First-principles data

We ran r²SCAN+rVV10 with HSE06 band edges on a Ni(111) coating on La2SiO5(100) (X1 oxyorthosilicate type) and found that its n-type Schottky barrier is 2.74 eV.

When Cmcm BaPdS2(110) on F-43m CdS(110) is calculated with r²SCAN+rVV10, the W_sep is 0.57 J m⁻², the shortest interatomic distance across the interface is 2.63 Å and the interfacial dipole is -1.64 eV.